First-principles data

undercoordinated Si site (three C neighbors, one dangling bond) to which F has been added near the boundary between SiO2 and the polar planes of 4H-SiC (model 3), Si-face (0001) 4H-SiC under study at interface 1 with SiO2, defect depth 0.7 Å in the 4H-SiC; r²SCAN (remark: one site in one model; the site was built around H, so may be tight; a lower structure may be missing; not checked against measurements); ΔE_pass (molecular F2 reference, EF at 4H-SiC midgap, negative if exothermic): -5.80 eV; passivation reaction energy (negative if exothermic) from HF, releasing 1/2 H2 (Fermi level at mid-gap of 4H-SiC): -2.98 eV
O-deficient site (V_O) with added F close to the a-SiO2/a-InGaZnO4 interface, at a depth of 1.3 Å in amorphous InGaZnO4 from interface 1; HSE06 (remark: one site in one model; a lower structure may be missing; not checked against measurements); energy of reaction for passivation, atoms referenced to F2 molecules, Fermi energy at midgap of a-InGaZnO4 (negative = exothermic): -2.99 eV; passivation reaction energy with HF as source and 1/2 H2 as by-product, EF at mid-gap of amorphous InGaZnO4 (negative if exothermic): -0.09 eV
V_O–2F complex near the interface of a-HfO2 on a-InGaZnO4, at a depth of 2.4 Å in amorphous InGaZnO4 from interface 1; HISS (remark: one site in one model; includes a wider rearrangement of the stack; a lower structure may be missing; not checked against measurements); energy of reaction for passivation, atoms referenced to F2 molecules, Fermi energy at midgap of a-InGaZnO4 (negative = exothermic): -3.92 eV; passivation reaction energy using 2 HF as the source and giving off H2 (negative for exothermic), with EF at mid-gap of amorphous InGaZnO4: 2.16 eV
O vacancy with added F near the interface of SiO2 on Si0.75Ge0.25(001) strained to Si, at a depth of 1.8 Å in amorphous SiO2 from interface 1; HSE06 (remark: one site in one model; its depth differs with its charge; not checked against measurements); energy of reaction for passivation, with the atomic chemical potential fixed by F2 molecules and EF at the centre of the Si0.75Ge0.25 band gap (negative if energy is released): -3.61 eV; passivation reaction energy (negative if exothermic) from HF, releasing 1/2 H2 (Fermi level at mid-gap of Si0.75Ge0.25): -0.71 eV
O-deficient site (V_O) with added F close to the a-HfO2/a-In3GaZn2O8 interface, at a depth of 6.4 Å in amorphous In3GaZn2O8 from interface 1; HSE06 (remark: one site in one model; a lower structure may be missing; not checked against measurements); energy of reaction for passivation, atoms referenced to F2 molecules, Fermi energy at midgap of a-In3GaZn2O8 (negative = exothermic): -2.40 eV; passivation reaction energy with HF as source and 1/2 H2 as by-product, EF at mid-gap of amorphous In3GaZn2O8 (negative if exothermic): 0.51 eV
As dangling bond (backed by one As, one Ga and one In) with added F near the interface of Al2O3 on As-terminated In0.5Ga0.5As(001), interface 1 (Al2O3 on the upper As-terminated In0.5Ga0.5As(001) face), 0.9 Å into the In0.5Ga0.5As; HSE06 (remark: one site in one model; the site was built around H, so may be tight; a lower structure may be missing; the passivant doesn't stay bonded at the defect; the defect moves or rebonds away from this site; not checked against measurements); energy of reaction for passivation, with the atomic chemical potential fixed by F2 molecules and EF at the centre of the In0.5Ga0.5As band gap (negative if energy is released): -4.33 eV; passivation reaction energy (negative if exothermic) from HF, releasing 1/2 H2 (Fermi level at mid-gap of In0.5Ga0.5As): -1.43 eV
an O vacancy with added F near the interface of amorphous HfO2 on amorphous InGa3Zn2O8, 2.5 Å into the amorphous InGa3Zn2O8 from interface 1; HSE06 (remark: one site in one model; includes a wider rearrangement of the stack; a lower structure may be missing; not checked against measurements); energy of reaction for passivation, atoms referenced to F2 molecules, Fermi energy at midgap of a-InGa3Zn2O8 (negative = exothermic): -2.79 eV; passivation reaction energy with HF as source and 1/2 H2 as by-product, EF at mid-gap of amorphous InGa3Zn2O8 (negative if exothermic): 0.11 eV
Ga dangling bond (backed by three N) with added F near the interface of SiO2 on the polar faces of Al0.25Ga0.75N, in Al0.25Ga0.75N, 0.5 Å from the metal-polar Al0.25Ga0.75N(0001)/SiO2 interface (no. 1); r²SCAN (remark: one site in one model; the site was built around H, so may be tight; a lower structure may be missing; the passivant doesn't stay bonded at the defect; the defect moves or rebonds away from this site; not checked against measurements); energy of reaction for passivation, with the atomic chemical potential fixed by F2 molecules and EF at the centre of the Al0.25Ga0.75N band gap (negative if energy is released): -4.56 eV; passivation reaction energy (negative if exothermic) from HF, releasing 1/2 H2 (Fermi level at mid-gap of Al0.25Ga0.75N): -1.74 eV
O-deficient site (V_O) with added F close to the a-HfO2/a-SiO2 interface, at a depth of 0.3 Å in amorphous HfO2 from interface 1; HISS (remark: one site in one model; a lower structure may be missing; its depth differs with its charge; not checked against measurements); energy of reaction for passivation, atoms referenced to F2 molecules, Fermi energy at midgap of a-HfO2 (negative = exothermic): -5.09 eV; passivation reaction energy with HF as source and 1/2 H2 as by-product, EF at mid-gap of amorphous HfO2 (negative if exothermic): -2.05 eV
oxygen vacancy complexed with 2 F in the vicinity of the interface of amorphous Al2O3 with bixbyite-type In2O3(001), in bixbyite In2O3, 4.7 Å from interface 1; r²SCAN (remark: one site in one model; not checked against measurements); ΔE_rxn of passivation at EF = (Ec + Ev)/2 of bixbyite In2O3 (reference: F2 molecules, negative = exothermic): -6.09 eV; passivation reaction energy (negative if exothermic) from 2 HF, releasing H2 (Fermi level at mid-gap of bixbyite In2O3): -0.46 eV
V_O–2F complex near the interface of a-Al2O3 on a-In3GaZn2O8, at a depth of 5.2 Å in amorphous Al2O3 from interface 1; r²SCAN (remark: one site in one model; a nearby site is lower; a lower state of another sort isn't counted; a lower structure may be missing; not checked against measurements); energy of reaction for passivation, atoms referenced to F2 molecules, Fermi energy at midgap of a-In3GaZn2O8 (negative = exothermic): -6.78 eV; passivation reaction energy using 2 HF as the source and giving off H2 (negative for exothermic), with EF at mid-gap of amorphous In3GaZn2O8: -1.15 eV
O-deficient site (V_O) with added F close to the a-HfO2/a-InGaZn4O7 interface, at a depth of 2.7 Å in amorphous InGaZn4O7 from interface 1; HSE06 (remark: one site in one model; includes a wider rearrangement of the stack; a lower structure may be missing; not checked against measurements); energy of reaction for passivation, atoms referenced to F2 molecules, Fermi energy at midgap of a-InGaZn4O7 (negative = exothermic): -2.47 eV; passivation reaction energy with HF as source and 1/2 H2 as by-product, EF at mid-gap of amorphous InGaZn4O7 (negative if exothermic): 0.43 eV
aluminum on the gallium site with added fluorine near the interface of a-Al2O3 on a-InGaZnO4, at a depth of 6.3 Å in amorphous InGaZnO4 from interface 1; HISS (remark: one site in one model; not checked against measurements); energy of reaction for passivation, atoms referenced to F2 molecules, Fermi energy at midgap of a-InGaZnO4 (negative = exothermic): -1.34 eV; passivation reaction energy with HF as source and 1/2 H2 as by-product, EF at mid-gap of amorphous InGaZnO4 (negative if exothermic): 1.71 eV
a Ga dangling bond (backed by three N) with added F near the interface of Al2SiO5 on GaN(0001), 0.8 Å into the GaN from interface 1, the Ga face, (0001), of GaN against Al2SiO5; HISS (remark: one site in one model; the site was built around H, so may be tight; a lower structure may be missing; the passivant also bonds to other atoms; not checked against measurements); energy of reaction for passivation, with the atomic chemical potential fixed by F2 molecules and EF at the centre of the GaN band gap (negative if energy is released): -3.50 eV; passivation reaction energy (negative if exothermic) from HF, releasing 1/2 H2 (Fermi level at mid-gap of GaN): -0.46 eV
F-decorated •Si≡Si_3 center in the near-interface region of a SiO2/Si(001) stack, 0.8 Å deep in Si, measured from interface 2; r²SCAN (remark: one site in one model; the site was built around H, so may be tight; a lower structure may be missing; not checked against measurements); passivation reaction energy referenced to molecular F2 (EF at Si mid-gap, negative = exothermic): -4.82 eV; energy change on passivation by HF, giving off 1/2 H2, with the Fermi level at the centre of the silicon band gap (negative if energy is released): -2.00 eV
O vacancy with added F near the interface of orthorhombic Hf0.5Zr0.5O2(100) on amorphous SiO2, 0.7 Å from interface 1, on the orthorhombic Hf0.5Zr0.5O2 side; r²SCAN (remark: one site in one model; not checked against measurements); passivation reaction energy (negative if exothermic) exchanging atoms with F2 molecules (Fermi level at mid-gap of orthorhombic Hf0.5Zr0.5O2): -4.88 eV; passivation reaction energy (negative if exothermic) from HF, releasing 1/2 H2 (Fermi level at mid-gap of orthorhombic Hf0.5Zr0.5O2): -2.06 eV
an O vacancy with added 2 F near the interface of amorphous HfO2 on amorphous In2O3, 0.6 Å into the amorphous In2O3 from interface 1; HISS (remark: one site in one model; a lower structure may be missing; not checked against measurements); energy of reaction for passivation, atoms referenced to F2 molecules, Fermi energy at midgap of a-In2O3 (negative = exothermic): -5.36 eV; passivation reaction energy using 2 HF as the source and giving off H2 (negative for exothermic), with EF at mid-gap of amorphous In2O3: 0.72 eV
an N dangling bond (backed by two Si) with added F near the interface of Si4O5N2 on Si(001), 3.7 Å into the amorphous Si4O5N2 from interface 2; r²SCAN (remark: one site in one model; the site was built around H, so may be tight; a lower structure may be missing; not checked against measurements); passivation reaction energy referenced to molecular F2 (EF at Si mid-gap, negative = exothermic): -1.35 eV; energy change on passivation by HF, giving off 1/2 H2, with the Fermi level at the centre of the silicon band gap (negative if energy is released): 1.47 eV
Si dangling bond (backed by two Si and one O) with added F near the interface of La-doped HfO2/SiO2 on Si(001), d = 0.5 Å into Si, interface 1: upper Si(001)/SiO2; HSE06 (remark: one site in one model; the site was built around H, so may be tight; a lower structure may be missing; not checked against measurements); passivation reaction energy referenced to molecular F2 (EF at Si mid-gap, negative = exothermic): -5.39 eV; energy change on passivation by HF, giving off 1/2 H2, with the Fermi level at the centre of the silicon band gap (negative if energy is released): -2.49 eV
O-deficient site (V_O) with added F close to the a-Al2O3/a-InGaZn4O7 interface, at a depth of 0.4 Å in amorphous Al2O3 from interface 2; r²SCAN (remark: one site in one model; a nearby site is lower; a lower state of another sort isn't counted; includes a wider rearrangement of the stack; an unsure charge correction; a lower structure may be missing; not checked against measurements); energy of reaction for passivation, atoms referenced to F2 molecules, Fermi energy at midgap of a-InGaZn4O7 (negative = exothermic): -3.93 eV; passivation reaction energy with HF as source and 1/2 H2 as by-product, EF at mid-gap of amorphous InGaZn4O7 (negative if exothermic): -1.11 eV
a Si dangling bond (backed by one Ge, one O and one Si) with added F near the interface of HfO2/SiO2 on Si0.5Ge0.5(001) strained to Si, 0.6 Å into the Si0.5Ge0.5 from interface 1, the upper (001) face of Si0.5Ge0.5 against SiO2; HISS (remark: one site in one model; the site was built around H, so may be tight; a lower structure may be missing; not checked against measurements); energy of reaction for passivation, with the atomic chemical potential fixed by F2 molecules and EF at the centre of the Si0.5Ge0.5 band gap (negative if energy is released): -5.46 eV; passivation reaction energy (negative if exothermic) from HF, releasing 1/2 H2 (Fermi level at mid-gap of Si0.5Ge0.5): -2.42 eV
a Ge dangling bond (backed by three Ge) with added F near the interface of Al2O3 on Ge(001), 0.5 Å into the Ge from interface 2, the lower (001) face of Ge against Al2O3; r²SCAN (remark: one site in one model; the site was built around H, so may be tight; a lower structure may be missing; the defect moves or rebonds away from this site; not checked against measurements); passivation reaction energy referenced to molecular F2 (EF at Ge mid-gap, negative = exothermic): -3.50 eV; energy change on passivation by HF, giving off 1/2 H2, with the Fermi level at the centre of the germanium band gap (negative if energy is released): -0.68 eV